| compound | case | theory | remark | result |
|---|---|---|---|---|
| diamond-cubic germanium | boron-fluorine pair (B_Ge–F_i), experimental lattice parameters, charge state 0, Cs symmetry | HSE06 hybrid DFT | - | bond length r(F–B) at the defect centre (64-site cell, one-point Brillouin-zone sampling) 1.473 Å |
| adsorbed Au monomer on compressively strained Cu(110) (3%, biaxial) | - | r²SCAN+rVV10 | - | place-exchange energy with a surface atom 0.182 eV |
| clean (-111)-oriented monoclinic ZrO2 surface | C atom (bonded to 3 H and N; one of 2 alike) of intact adsorbed HNMe2, adsorbed at an areal density of 0.75/nm² | r²SCAN ΔSCF on r²SCAN+rVV10 geometries | its lab check passed, but had no case like this | E_B(C 1s) (adsorbate-free surface E_vac = 0, calibrated to one experimental line) 291.22 eV |
| Br atom transfer from adsorbed SiBr2CH3 to the Si-terminated Mo5Si3(110) surface, leaving SiBrCH3* | - | optB88-vdW//rev-vdW-DF2 | not checked against measurements | ΔE_rxn (species adsorbed separately) -0.94 eV |
| the reaction IrCp(CO)2* → Ir(cyclo[CCHCHCHCH])(CO)2* + H* on Ir(111) precovered with 1.9 (Cp) per nm² | 1.61 nm² cell | r²SCAN+rVV10//rev-vdW-DF2 | the same calculation in rev-vdW-DF2 missed its lab check on clean surfaces' barriers; the layer has a lower arrangement that the search missed | apparent activation energy relative to the gas-phase reactant -3.09 eV; ΔE_TS relative to the clean surface (gas-phase reference for both) 0.37 eV |
| a free-standing (0001) film of 7 cation layers cut from wurtzite (P63mc) ZnO | 2×2 cell, with 2 × (OH⁻ added on the positive face and H⁺ added on the negative face), doped with 1 Ga for Zn and 1 N for O per 36 Å² cell, dopants in the outermost cation layer at the polarization's positive face | r²SCAN+rVV10 | not checked against measurements | solution energy (taking up β-Ga2O3 and NH3 and giving off wurtzite ZnO and H2O) 1.199 eV per Ga |
| step Mo(PF3)6* → Mo(PF3)5* + PF3* on the tetragonal polymorph of MoSi2, (110) facet, Mo/Si-terminated | - | RPBE//rev-vdW-DF2 | this method puts whole depositions too far uphill | ΔE_rxn (species adsorbed separately) -0.16 eV |
| amorphous In-Ga oxide (In:Ga = 1:2) | O atom (bonded to 2 In and 2 Ga; to 1 In and 2 Ga without the defect; 2.57 Å from the defect) at an O vacancy holding one H (charge -1; as H on metal; the missing O was bonded to 1 In and 3 Ga; nearest metals Ga at 1.7 Å, Ga at 1.9 Å, Ga at 2.2 Å, In at 2.5 Å and Ga at 3.4 Å) | HSE06 on r²SCAN geometries | such values missed their lab check; a learned potential made the glass; it may ionize in a larger cell; metals trap two of the electrons, and in HSE06 such forms are almost never as stable as charge +1 | C_Q(¹⁷O) 2.25 MHz |